Computed values

Task: estimate the GGA-PBEsol result for Sb_6/NH-TiN(111) (full NH layer on the next N sites) (lowest form found, unreacted with the surface) (remark: the same calculation in r2SCAN+rVV10 missed its lab check; the intact adatom is only metastable; an idealized termination).
Answer: −E_form per atom of the adsorbed cluster, relative to isolated adatoms (positive = stable) 1.50 eV and E_detach (one atom to an isolated adatom) 1.87 eV